interstitial O near the interface of SiO2 on 4H-SiC(11-20), 0.8 Å into the amorphous SiO2 from interface 1, bonded to 2 Si at charge 0, bonded to 2 Si at charge -2 by TASK (remark: one site in one model; includes a wider rearrangement of the stack; its rebonding leaves an atom further out short of a bond; the defect moves or rebonds away from this site; not converged with the cell's size; its depth differs with its charge; the same calculation in HSE06 missed its lab check) => disproportionation energy U_eff for 2 D^q → D^(q+1) + D^(q−1), q = -1 0.77 eV